| formula | symmetry | functional | C$_{33}$ [GPa] | C$_{44}$ [GPa] | Poisson's ratio (Hill) | longitudinal wave velocity of the polycrystalline aggregate [km/s] | S-wave velocity of the polycrystalline material [km/s] | Debye temperature derived from elastic moduli [K] |
|---|---|---|---|---|---|---|---|---|
| NaMgSb | P4/nmm | AM05 | 51.17 | 13.01 | 0.258 | 3.797 | 2.169 | 238.0 |
| ordered CdSe$_{0.5}$Te$_{0.5}$ | No. 156 | AM05 | 75.86 | 12.44 | 0.367 | 3.342 | 1.533 | 163.5 |